DFT results

Ag5BiTe6 [C2/m], (010) surface, 6.2 Å film by DFT (r2SCAN) → surface energy 0.47 J/m2
TaMo2CN2 [P-6m2], (11-20) surface, 7.2 Å film by GAM (remark: doubtful: it includes the strain energy of another functional's geometry) → surface energy 2.54 J/m2
Rb5Cl4I [No. 12], (1 0 0) face, 6.8 Å thick film by hybrid DFT (HSE06) → surface energy 0.29 J/m2
PdSn4 [No. 125], (1 0 0) face, 12.9 Å thick film by PET-OMAD-S (machine-learned potential) → surface energy 0.82 J/m2
Cr2B [Fddd], (010) surface, 7.3 Å film by DFT (LDA) (remark: doubtful: it includes the strain energy of another functional's geometry) → surface energy 4.13 J/m2
Sc2IrCo [Fm-3m], (110) surface, 8.9 Å film by BEEF-vdW (remark: doubtful: it includes the strain energy of another functional's geometry) → surface energy 1.86 J/m2
Ti3Cu2O [No. 213], (0 0 1) face, 10.0 Å thick film by DFT (r2SCAN) → surface energy 2.19 J/m2
SrMg2Bi2 [No. 12], (1 0 0) face, 9.8 Å thick film by HISS (remark: doubtful: it includes the strain energy of another functional's geometry) → surface energy 0.75 J/m2
KBiSSe [No. 160], (11-20) face, 8.3 Å thick film by hybrid DFT (HSE06) → surface energy 0.24 J/m2
CaMnSb2 [No. 129], (1 0 1) face, 4.0 Å thick film by hybrid DFT (HSE06) (remark: not the ground state; doubtful: it includes the strain energy of another functional's geometry) → surface energy 0.51 J/m2
Sr5S4Se [C2/m], (100) surface, 18.4 Å film by DFT-PBEsol → surface energy 1.18 J/m2
ZrNi2Si2 [No. 139], (1 0 0) face, 9.3 Å thick film by DFT-PBEsol → surface energy 2.51 J/m2